ScTa$_2$Ga$_4$ (I4/mmm) by PBEsol → density of electronic states g(E) within roughly 0.2 eV on either side of the Fermi level 0.388 states/eV per atom
Ba$_2$Zn (I4/mmm), (110) surface plane, 8.6 Å thick by r2SCAN+SOC → density of electronic states g(E) within roughly 0.2 eV on either side of the Fermi level 1.038 states/eV per atom
Ti$_6$SnSb$_2$ (P-62m), (10-10) surface plane, 12.4 Å thick by PBEsol → density of electronic states g(E) within roughly 0.2 eV on either side of the Fermi level 1.255 states/eV per atom
Ti$_3$MoCo$_2$Si$_3$ (Amm2), (010) surface plane, 21.5 Å thick by optPBE-vdW → density of electronic states g(E) within roughly 0.2 eV on either side of the Fermi level 0.696 states/eV per atom
Cu2FeSnS4 (I-42m), (100) surface, 8.1 Å film by r2SCAN (remark: not the ground state) → density of electronic states g(E) within roughly 0.2 eV on either side of the Fermi level 0.365 states/eV per atom, spin polarization near the Fermi level 47.16 %, largest local magnetic moment (spin contribution) 3.498 μ_B
MnIr$_4$ (I4/m) by r2SCAN+SOC (remark: not the ground state) → density of electronic states g(E) within roughly 0.2 eV on either side of the Fermi level 0.786 states/eV per atom, largest local magnetic moment (spin contribution) 3.576 μ_B, largest orbital moment magnitude on any atom 0.082 μ_B
WRu$_5$, slab cut parallel to the (10-10) plane, thickness ≈ 8 Å, indexed as {11-20} in the underlying hexagonal cell by LDA → density of electronic states g(E) within roughly 0.2 eV on either side of the Fermi level 1.285 states/eV per atom
Fe3C-type Pt$_3$Si, (100) surface plane, 13.8 Å thick by HSEsol → density of electronic states g(E) within roughly 0.2 eV on either side of the Fermi level 0.263 states/eV per atom
SrScIn (P4/nmm), (100) surface plane, 12.3 Å thick by PBEsol → density of electronic states g(E) within roughly 0.2 eV on either side of the Fermi level 0.968 states/eV per atom
Mn$_2$GaGe (I4mm), (100) surface plane, 5.4 Å thick by PBEsol (remark: doubtful) → density of electronic states g(E) within roughly 0.2 eV on either side of the Fermi level 0.600 states/eV per atom, spin polarization near the Fermi level 62.40 %, largest local magnetic moment (spin contribution) 2.802 μ_B
Sc$_2$SbS (R3m) by r2SCAN+SOC → density of electronic states g(E) within roughly 0.2 eV on either side of the Fermi level 0.581 states/eV per atom, average v$_F$ 3.386 10⁵ m/s
PtCu$_2$ (P-3m1), (11-20) surface plane, 6.7 Å thick by r2SCAN → density of electronic states g(E) within roughly 0.2 eV on either side of the Fermi level 0.490 states/eV per atom
In$_3$Se (R-3m) by PBEsol → density of electronic states g(E) within roughly 0.2 eV on either side of the Fermi level 0.379 states/eV per atom, average v$_F$ 9.314 10⁵ m/s
SrRhCoSi$_2$ (I-4m2), (100) surface plane, 6.0 Å thick by LDA (remark: doubtful) → density of electronic states g(E) within roughly 0.2 eV on either side of the Fermi level 0.626 states/eV per atom
Hf$_2$NbVN$_4$ (Cm), (010) surface plane, 7.8 Å thick by HSE06 → density of electronic states g(E) within roughly 0.2 eV on either side of the Fermi level 0.237 states/eV per atom
ZrNb$_2$Mo (P4/mmm) by PBEsol → density of electronic states g(E) within roughly 0.2 eV on either side of the Fermi level 1.184 states/eV per atom, average v$_F$ 4.354 10⁵ m/s, VRH shear modulus G 51.21 GPa, Hill-averaged Young's modulus 139.0 GPa, second-order elastic constant C$_{11}$ 285.9 GPa, second-order elastic constant C$_{12}$ 113.8 GPa